Compound; System; Functional; Remark; ⁷¹Ga QCC (C_Q) [MHz]
amorphous Ga-Zn-O with Ga:Zn = 1:1; Ga atom (bonded to 5 O at 1.83 to 2.22 Å), quenched, defect-free, sample ID 7; HSE06 on r2SCAN geometries; "such values missed their lab check; a learned potential made the glass"; 23.7